Calculated properties

Compound & Case & Theory & Remark & A_iso(¹⁷⁷Hf) [MHz] & ¹⁷⁷Hf anisotropic hyperfine parameter b (A∥ = a + 2b) [MHz] \\
\hline
monoclinic hafnium oxide & pair made of the nitrogen interstitial and a substitutional tin impurity at the hafnium site (N_i–Sn_Hf), charge +2, spin 1/2, about C1 symmetry, nucleus: Hf with 7 O at 2.02 to 2.24 Å and 1 N at 2.60 Å, 2.6 Å from the atom with the most spin & r2SCAN on HSE06 geometries & the isotropic part lacks core polarization & 9.44 & 0.72 \\